Calculated properties

[HSE06 ΔSCF on r²SCAN+rVV10 geometries] α-cristobalite SiO2(101) surface with 2.4 OSi(CH3)3 and 2.4 OH groups per nm², O atom (in C5H10O2; bonded to H and C; accepting an H bond from O) of reacted tBuCOOH (turned into C6H13O2 (with CH3 from the slab, on Si)), 0.61 nm⁻² coverage (remark: its lab check passed, but had no case like this; one of several forms of this termination; other products may be lower): core-level O 1s binding energy (from the vacuum level of the adsorbate-free surface, calibrated to one measured line) = 537.94 eV, core-level O 1s binding-energy shift (relative to the substrate's own line) = 0.71 eV
[HSE06 ΔSCF on r²SCAN+rVV10 geometries] (-111)-oriented monoclinic HfO2 after surface hydroxylation (2.3 × 10¹⁴ terminal and 2.3 × 10¹⁴ bridging OH groups/cm²), surface O atom (bonded to 2 Hf, and to Hf of the adsorbate; 0.7 Å below the adsorbate-free surface's top heavy atom; one of 2 alike) beside the adsorbed product of the step O-H* + O-HfI3* → (O)2HfI2* + HI (earlier: HfI4 binds at O-H and loses I as HI), 0.76 nm⁻² coverage (remark: its lab check passed, but had no case like this; the product may have lower forms): core-level O 1s binding energy (from the vacuum level of the adsorbate-free surface, calibrated to one measured line) = 535.21 eV, core-level O 1s binding-energy shift (relative to the substrate's own line) = 0.01 eV
[r²SCAN ΔSCF on r²SCAN+rVV10 geometries] amorphous Al2O3 with 7.2 OH groups/nm², surface O atom (bonded to 2 Al, and to N of the adsorbate; 2.4 Å below the adsorbate-free surface's top heavy atom) beside intact adsorbed NH, 0.90 nm⁻² coverage (remark: one small patch, and a learned potential made the glass; the surface is metastable, as it has a lower form; at best metastable, as a reacted form is lower; a bond of the surface opens): core-level O 1s binding energy (from the vacuum level of the adsorbate-free surface, calibrated to one measured line) = 537.69 eV, core-level O 1s binding-energy shift (relative to the substrate's own line) = 1.66 eV, initial-state part of the O 1s shift (relative to the substrate's own line) = 1.59 eV, final-state (screening) part of the O 1s shift (relative to the substrate's own line) = 0.07 eV